Q: What does transition-state theory on HSE06-D3(BJ)//r²SCAN+rVV10 (no better than guessing on published processes) give for the initial uptake of bis(cyclopentadienyl)dimethylhafnium with no inhibitor on (2×1)-reconstructed Si(100) with each dimer atom capped by a single H compared with amorphous SiO2 bearing 4.1 OH/nm² (precursor supplied at 10 Pa) (remark: r2SCAN+rVV10 missed its lab check on sticking probabilities; first steps on ideal surfaces, not a film's selectivity; one patch of a glass that a learned potential made; the slab has a lower form; this approach missed its lab check on selectivity)?
A: The log10 of the uptake rate on H-terminated Si over that on SiO2 (150 °C) is -9.8, the log10 of the uptake rate on H-terminated Si over that on SiO2 (250 °C) is -9.1 and the log10 of the uptake rate on H-terminated Si over that on SiO2 (350 °C) is -8.6.